DFT results

Calculations on Y3ThBi4 (Cmmm) with r2SCAN+rVV10 yield a bulk modulus B of 65 GPa.
Calculations on the (112) surface plane of TiW2Re (Immm) with r2SCAN yield a work function of 4.76 eV.
With the Bethe-Salpeter equation (on r2SCAN's bands), we obtain for LaPSe4 (P21/m) a S_1 exciton binding energy (BSE) of 0.264 eV, an E(first non-dark singlet) − E(S_1) of 0.000 meV and a ΔE_ST of 73.2 meV.
Calculations on YAl15As16S48 (Cm) with optB86b-vdW yield an atomic volume of 21.7 Å3/atom.